monoclinic Sn3Pb7 in C2/m, +2% biaxial strain in the (001) plane; hybrid DFT (HSE06); atomic volume: 30.6 Å³ per atom
cubic SnS2 in Fd-3m; rev-vdW-DF2; atomic volume: 23.5 Å³ per atom